Computed values

According to HISS, substitutional F at the O site in low-density amorphous InGaZnO<sub>4</sub> (ρ = 5.24 g/cm³) (at an O site originally bonded to Zn at 1.86 Å, Zn at 1.89 Å, In at 2.05 Å) (remark: a learned potential made the glass; not checked against measurements; one site in one model; includes a lasting rearrangement of the glass) has a (+/-) transition level below the conduction band of -0.41 eV.